Relaxed structures from a DFT study of the gas-phase silylation TaCp(CO)4 + SiH4 → Ta(SiH3)(CO)4 + CpH

They can include metastable forms and fragments. Learned potentials proposed many of the starting structures.

A free molecule (4 C, 3 H, 4 O, 1 Si and 1 Ta atoms, singlet), relaxed in ωB97X-D3(BJ):
13
pbc="F F F"
Ta -0.678 0.365 -0.211
C -0.499 2.341 0.5
O -0.323 3.403 0.889
C 0.62 0.165 1.323
O 1.337 0.047 2.223
C -2.009 -0.488 1.257
O -2.641 -0.97 2.075
C 0.558 1.113 -1.752
O 1.263 1.492 -2.574
Si 0.734 -1.513 -0.749
H -0.842 -1.518 -1.074
H 1.021 -2.687 0.12
H 1.46 -1.75 -2.028

A free molecule (4 C, 3 H, 4 O, 1 Si and 1 Ta atoms, triplet), relaxed in ωB97X-D3(BJ):
13
pbc="F F F"
Ta -0.013 0.293 0.181
C -0.744 2.239 0.534
O -1.138 3.298 0.729
C 1.218 0.527 1.924
O 1.883 0.626 2.845
C -1.796 -0.517 1.038
O -2.776 -0.954 1.428
C 1.274 1.069 -1.34
O 1.908 1.466 -2.202
Si -0.216 -1.632 -1.37
H -1.047 -2.856 -1.171
H 0.763 -1.599 -0.083
H 0.686 -1.96 -2.513

The products' complex (9 C, 9 H, 4 O, 1 Si and 1 Ta atoms, singlet), relaxed in ωB97X-D3(BJ):
24
pbc="F F F"
Ta 0.171 -0.594 0.256
C -2.079 -0.105 0.056
H -2.821 -0.64 0.648
C -1.416 1.115 0.441
H -1.533 1.634 1.392
C -0.601 1.52 -0.641
H -0.03 2.45 -0.625
C -1.174 0.899 -1.91
H -2.019 1.501 -2.309
C -1.637 -0.404 -1.275
H -2.06 -1.23 -1.852
C -0.615 -2.574 0.291
O -1.099 -3.609 0.278
C -0.097 -0.365 2.36
O -0.196 -0.207 3.488
C 1.899 -1.8 0.825
O 2.808 -2.414 1.119
C 1.236 -0.624 -1.58
O 1.844 -0.605 -2.546
Si 2.16 1.034 0.955
H 3.115 1.35 -0.147
H -0.449 0.773 -2.724
H 3.004 0.557 2.093
H 1.587 2.337 1.407
